An O atom (bonded to 1 In, 1 Ga and 2 Zn; 3.71 Å from the defect) at an O vacancy holding one H (charge +1; as H on metal; the missing O was bonded to 1 Ga and 2 Zn; nearest metals Ga at 1.7 Å, Zn at 1.8 Å, Zn at 2.4 Å, Zn at 3.3 Å and Zn at 3.4 Å) in amorphous InGaZnO4 of low density (5.53 g/cm³) was studied in r2SCAN meta-GGA (remark: not checked against measurements; a learned potential made the glass; without the cell's charged background, about 0.2 eV higher per unit of positive charge; with the core hole its sign may differ), where its initial-state O 1s binding-energy shift (relative to its element's mean in the defect-free film) equals 0.56 eV and its initial-state O 1s binding-energy shift (relative to the same atom without the defect) equals -0.01 eV.